DFT results

## Fe₂CuS₃ (Pnma), (010) face, d_slab = 14.4 Å
hybrid DFT (HSE06) results
remark: doubtful: it includes the strain energy of another functional's geometry
surface energy σ: 0.11 J/m^2

## Sn₃GaSc₂ (I4₁/amd), (001) face, d_slab = 22.6 Å
MACE-MPA-0 (machine-learned potential) results
surface energy σ: 0.86 J/m^2

## RhTaBaO₆ (P312), (112̄0) face, d_slab = 10.5 Å
DFT-PBEsol results
remark: doubtful
surface energy σ: 0.62 J/m^2

## YCu4P2 (P42/mnm), (001) surface, 9.4 Å film
r2SCAN+SOC results
remark: doubtful: it includes the strain energy of another functional's geometry
surface energy σ: 1.34 J/m^2

## K2Ti2O5 (C2/m), (010) surface, 7.5 Å film
DFT-PBEsol results
surface energy σ: 0.57 J/m^2

## ScLaP₂ (R3̄m), (101̄0) face, d_slab = 11.5 Å
hybrid DFT (HSE06) results
remark: doubtful: it includes the strain energy of another functional's geometry
surface energy σ: 1.65 J/m^2

## GaCoRuTa (F4̄3m), (110) face, d_slab = 8.5 Å
hybrid DFT (HSE06) results
remark: doubtful: it includes the strain energy of another functional's geometry
surface energy σ: 2.49 J/m^2

## Ba2Cd (I4/mmm), (110) surface, 14.8 Å film
HISS results
remark: doubtful: it includes the strain energy of another functional's geometry
surface energy σ: 0.37 J/m^2

## Ga₂Ag₅Ba (Immm), (010) face, d_slab = 11.3 Å
hybrid DFT (HSE06) results
remark: doubtful: it includes the strain energy of another functional's geometry
surface energy σ: 0.72 J/m^2

## ordered PdTe₀.₅SeS₀.₅ (P2₁), (100) face, d_slab = 12.2 Å
rev-vdW-DF2 results
remark: doubtful: it includes the strain energy of another functional's geometry
surface energy σ: 0.65 J/m^2

## Ag₄Pd₂Ba (I4/mmm), (100) face, d_slab = 7.0 Å
SG4 results
remark: doubtful: it includes the strain energy of another functional's geometry
surface energy σ: 0.93 J/m^2

## tetragonal rutile VO₂, (100) face, d_slab = 11.3 Å
DFT (r2SCAN) results
surface energy σ: 0.73 J/m^2

## TiHf₂O₆ (P4₂/mnm), (001) face, d_slab = 4.7 Å
DFT (r2SCAN) results
surface energy σ: 2.68 J/m^2

## BiRuO₄ (P2₁/c), (001) face, d_slab = 7.3 Å
DFT (r2SCAN) results
surface energy σ: 0.64 J/m^2

## GeSiC (I-4m2), (100) surface, 10.0 Å film
hybrid DFT (HSE06) results
remark: doubtful: it includes the strain energy of another functional's geometry
surface energy σ: 1.32 J/m^2

## ordered MgS₀.₅Se₀.₅ (Pmmn), (100) face, d_slab = 7.5 Å
DFT-PBEsol results
surface energy σ: 0.85 J/m^2

## Cu₇Pt₃ (C2/m), (010) face, d_slab = 3.7 Å
PET-OMat-S (machine-learned potential) results
surface energy σ: 1.70 J/m^2

## HfTiCN (P4/mmm), (110) face, d_slab = 6.6 Å
PET-OMat-S (machine-learned potential) results
surface energy σ: 1.40 J/m^2

## Li₂O (P4₂/mnm), (100) face, d_slab = 10.7 Å
DFT-PBEsol results
surface energy σ: 0.90 J/m^2

## Rb2HOBr (P21/m), (010) surface, 6.6 Å film
DFT-PBEsol results
surface energy σ: 0.23 J/m^2

## KRh2P2 (I4/mmm), (101) surface, 11.1 Å film
DFT (LDA) results
remark: doubtful: it includes the strain energy of another functional's geometry
surface energy σ: 1.21 J/m^2

## BaSi₂ (P6/mmm), (101̄1) face, d_slab = 17.3 Å
DFT (r2SCAN) results
remark: doubtful: the reference from which the result counts may be unsound
surface energy σ: 0.33 J/m^2

## Ag₂RhMg₃ (P4/mmm), (101) face, d_slab = 9.1 Å
DFT-PBEsol results
surface energy σ: 1.38 J/m^2

## BiAuPd₄Mg₂ (R3̄m), (112̄0) face, d_slab = 6.8 Å
r2SCAN+SOC results
remark: doubtful: it includes the strain energy of another functional's geometry
surface energy σ: 0.95 J/m^2